First-principles data

* amorphous In-Zn oxide (In:Zn = 1:5), Zn atom (neighbours O at 1.95, 1.96, 1.99 and 2.05 Å; nearest metal Zn at 2.82 Å; 4.84 Å from the defect) at an O vacancy with one H 3.3 Å away (charge 0; as H on metal; the missing O was bonded to 4 Zn; the metals nearest to the vacant site are In at 1.8 Å, Zn at 2.0 Å, Zn at 2.1 Å, In at 2.5 Å and Zn at 3.4 Å): LAK on r2SCAN geometries (remark: a learned potential made the glass; it may ionize in a larger cell; this form is never the stable one in HSE06) site-projected s spin magnetisation (PAW sphere) 0.003 electrons, p-projected spin density integrated over the atomic PAW sphere 0.003 electrons, local d spin magnetization in the PAW sphere 0.002 electrons
* cyclo[C(CH3)(SiCl2)CHCHCHCH]/HfSi(210) (Si termination, b < c < a): rev-vdW-DF2 total net Bader charge summed over the adsorbate atoms -1.62 e, adsorption-induced work function change at a coverage of one adsorbate per 1.07 nm² 0.10 eV, largest harmonic frequency of the adsorbed species 3100 cm-1
* AlN(0001) with F:Al(top) = 3:4, etch step *AlF + HF(g) → *AlF-F + H (on 1 N) (HF splitting its H-F bond), at a site with one Al that starts bonded to F at 1.67, N at 1.91, N at 1.93 and N at 1.93 Å, 1.00 nm² cell: r2SCAN+rVV10 (remark: the polar slab has an unscreened field; the saddle covers only a later part of the step; charges from the smooth valence density) Bader charge of the reacting N atom at the transition state -2.31 e, Bader charge of the reacting Al atom at the transition state 2.45 e, Bader charge of the reacting F atom at the transition state -0.80 e, Bader charge of the reacting H atom at the transition state 0.65 e
* amorphous oxide of In and Zn in the atomic ratio 2:1, O atom (bonded to 3 In and 1 Zn; 2.73 Å from the defect) at an O vacancy with one H 3.8 Å away (charge -1; as H on metal; the missing O was bonded to 3 In and 1 Zn; the metals nearest to the vacant site are Zn at 1.8 Å, In at 1.8 Å, In at 2.2 Å, Zn at 2.9 Å and In at 3.2 Å): r²SCAN (remark: such values missed their lab check; a learned potential made the glass; it may ionize in a larger cell; metals trap two of the electrons, and in HSE06 such forms are almost never as stable as charge +1) electric quadrupole coupling constant C_Q of the O-17 nucleus -2.24 MHz, quadrupole asymmetry parameter η 0.32